First-principles data

r2SCAN+rVV10//rev-vdW-DF2 run on the reaction CH3NCH2* + O* → CH3NCH* + OH* on Mo(110) (remark: not checked against measurements) finished: energy of reaction with all species adsorbed separately = 0.42 eV
r2SCAN+rVV10//rev-vdW-DF2 run on CH2CHCHCH2O* → CH2CHCCH2O* + H* on Ru(10-11) (remark: not checked against measurements) finished: energy of reaction with all species adsorbed separately = -0.52 eV
rev-vdW-DF2 run on the reaction Hf(NH2)Cl3* → Hf(HCl)(NH)Cl2* on Hf/N-terminated HfN(100) (remark: this method puts whole depositions too far uphill; the program warned about an electronic state) finished: energy of reaction with all species adsorbed separately = 2.85 eV
r2SCAN+rVV10//rev-vdW-DF2 run on surface step Ni(NO)(ads) → Ni(ads) + NO(ads) on NiAl(110) with mixed Al/Ni termination (remark: this method puts whole depositions too far uphill) finished: energy of reaction with all species adsorbed separately = 0.20 eV